{"formula": "monoclinic Ti3Lu2O7S2", "sg": "P2_1/m", "case": "wavelength: 420", "xc": "HSE06 with independent particles, at long wavelengths", "long-wave refractive index by independent particles on HSE06's bands": 2.17, "long-wave birefringence by independent particles on HSE06's bands": 0.034}
{"formula": "monoclinic Ba2Pb4O2H2S5", "sg": "C2", "case": "wavelength: 589", "xc": "HSE06 with independent particles, at long wavelengths", "long-wave refractive index by independent particles on HSE06's bands": 2.81, "long-wave birefringence by independent particles on HSE06's bands": 0.045}
{"formula": "tetragonal Sr3SiO5", "sg": "P4/ncc", "case": "wavelength: 405", "xc": "HSE06 with independent particles, at long wavelengths", "long-wave refractive index by independent particles on HSE06's bands": 1.73, "long-wave birefringence by independent particles on HSE06's bands": 0.005, "expt.": "refractive index = 1.785 (at 589 nm, least principal value)"}